First-principles data

Heusler FeCo₂Ge, +2% (001) biaxial strain | LDA | ⟨vF⟩: 2.102 10⁵ m/s | degree of spin polarisation around EF: -66.41 % | largest on-site spin moment: 2.627 μ_B | energy difference ΔE with respect to the unstrained lattice: 4.103 meV/atom | mean in-plane stress (negative in compression): 3.307 GPa
CdHg₂Zn₂Te₅ (No. 160) | MACE-MPA-0+D3(BJ) (machine-learned potential) (remark: without LO-TO splitting) | highest optical phonon frequency at Γ: 180 1/cm
YCuTe₂ (No. 164) | GGA-PBEsol | compression modulus: 63 GPa
La₂Ni₃ZnSb₄ (No. 115), uniaxial [110] strain of +1% | GGA-PBEsol | volume: 20 A^3/atom
BaMnOsO6 (P312), -4.5% biaxial strain in the (0001) plane | PBEsol+U | magnetic moment: 0.6 μ_B/atom
Ti5VFe6 (Immm) | GGA-PBEsol | N(E) within ~0.4 eV of EF: 0.838 states/eV per atom | degree of spin polarisation around EF: 5.24 % | largest on-site spin moment: 0.074 μ_B
Bi₃GaS₃Te₃ (No. 6), +2.4% (001) biaxial strain, out-of-plane dimension fixed | HSE | E_onset (α = 10 μm⁻¹): 2.178 eV | R(589 nm): 41.10 % | refractive index at 589 nm: 4.542 | extinction coefficient k at 589 nm: 0.365 | refractive index at 193 nm: 0.896 | extinction coefficient k at 193 nm: 1.755
Sr4Zr3O10 (I4/mmm) | HSE | calculated electronic band gap: 4.8 eV
ReMoS₄, isolated sheet | r²SCAN | work function: 4.5 eV
MgCd2Hg2Te5 (R3m) | HSE | E_f: -0.5 eV per atom
ZrV₂CrC₄ (No. 160) | GGA-PBEsol | volume: 10 A^3/atom
HfNbO₄ (No. 12), at the lattice parameters of HfVO₄ | r²SCAN | avg. NN distance rNN: 1.939 angstrom | avg. 1NN shell distance (Nb site): 1.900 angstrom